Task: estimate the r²SCAN result for ZrMg<sub>4</sub> [I4/mmm].
Answer: Re ε<sub>r</sub> at 633 nm wavelength -6.9 and imaginary part of the relative permittivity at 633 nm 31

Task: estimate the r²SCAN result for CoNb<sub>4</sub>Si [P4/mcc].
Answer: Re ε<sub>r</sub> at 633 nm wavelength 5.2 and imaginary part of the relative permittivity at 633 nm 32

Q: What does r²SCAN give for Zr2Fe2Ga [P4/mbm]?
A: The Re ε<sub>r</sub> at 633 nm wavelength is 1.7 and the imaginary part of the relative permittivity at 633 nm is 23.

Q: What does r²SCAN give for Pt<sub>5</sub>La<sub>2</sub>Ge [Cm]?
A: The Re ε<sub>r</sub> at 633 nm wavelength is -0.35 and the imaginary part of the relative permittivity at 633 nm is 18.

Task: estimate the r²SCAN result for Zr2CoCuGe2 [P3m1].
Answer: Re ε<sub>r</sub> at 633 nm wavelength 15 and imaginary part of the relative permittivity at 633 nm 26

Q: What does r²SCAN give for Pt<sub>5</sub>Sr<sub>2</sub>Si<sub>3</sub> [Ibam]?
A: The Re ε<sub>r</sub> at 633 nm wavelength is -7.9 and the imaginary part of the relative permittivity at 633 nm is 15.

Q: What does r²SCAN give for CuCo<sub>4</sub>Sc [F-43m]?
A: The Re ε<sub>r</sub> at 633 nm wavelength is -11 and the imaginary part of the relative permittivity at 633 nm is 19.

Task: estimate the r²SCAN result for AlGaPdSr [R3m].
Answer: Re ε<sub>r</sub> at 633 nm wavelength -4.8 and imaginary part of the relative permittivity at 633 nm 5.7

Q: What does r²SCAN give for ordered LaMg<sub>0.75</sub>Zn<sub>0.25</sub> [P4/mmm]?
A: The Re ε<sub>r</sub> at 633 nm wavelength is -6.7 and the imaginary part of the relative permittivity at 633 nm is 19.

Task: estimate the r²SCAN result for Pd6Zn2As [P42/mnm].
Answer: Re ε<sub>r</sub> at 633 nm wavelength -6.1 and imaginary part of the relative permittivity at 633 nm 19

Task: estimate the r²SCAN result for ordered Ta<sub>0.3</sub>Nb<sub>0.7</sub> [C2/m].
Answer: Re ε<sub>r</sub> at 633 nm wavelength -2.0 and imaginary part of the relative permittivity at 633 nm 13

Q: What does r²SCAN give for Mo3PtN [Pm-3m]?
A: The Re ε<sub>r</sub> at 633 nm wavelength is -0.81 and the imaginary part of the relative permittivity at 633 nm is 20.